Computed values

a (100)-oriented GaAl2As3 surface in I-4m2, no. 119 (8.0 Å thick film) was studied in hybrid DFT (HSE06), where its calculated lowest direct bandgap equals 2.316 eV. Within DFT-PBE, Ag4GeCS6 in Cm, no. 8 is found to have a bulk modulus B0 of 19 GPa. CoFeB2 in Pmn21, no. 31 was studied in DFT-PBEsol, where its DOS within ~0.2 eV of EF equals 0.615 states/eV per atom, its spin polarization ratio near the Fermi energy equals -66.60 % and its highest spin moment of any atom equals 1.214 μB. Zn substituting for Al in cubic aluminium phosphide (on 1 of 27 sublattice sites) was studied in hybrid DFT (HSE06) (remark: doubtful), where its total magnetic moment per cell equals 1 μB. Within PBEsol+D3, a (11-20)-oriented ordered In0.5Al0.5N surface in R3m, no. 160 (8.3 Å thick film) is found to have a calculated Eg of 0.77 eV. As measured, In0.5Al0.5N (alloy, wurtzite, P63mc) has an optical gap of 2.56 eV (film, sputtered on sapphire, degenerate n-type 10^20-10^21 cm-3, Burstein-Moss shifted). Within PBE+D3(BJ), Ta3Br8 in P-3m1 is found to have an E_f of -1.05 eV per atom. The (010) surface of TiGeO4 in Cmmm (9.8 Å film) was studied in DFT-PBEsol, where its electron affinity (EA) equals 6.95 eV. Within optB88-vdW, a (111)-oriented alpha-elemental iron surface (4.8 Å thick film) is found to have a net magnetic moment μ of 2.51 Bohr magnetons per atom. TiHfGeSi3 in C2, no. 5 was studied in DFT-PBE, where its DOS within ~0.2 eV of EF equals 0.350 states/eV per atom. A sheet of Hf2TiS3Se3 in Cm (1 layer) was studied in rev-vdW-DF2, where its electron affinity (EA) equals 5.57 eV. Within DFT-PBE, a (110)-oriented AlInSc3N5 surface in I4mm, no. 107 (8.9 Å thick film) is found to have a calculated lowest direct bandgap of 0.861 eV. Zn substituting for Ti in CsCl-type TiRu (doped with 12.5% zinc) was studied in DFT-PBE, where its DOS within ~0.4 eV of EF equals 0.375 states/eV per atom.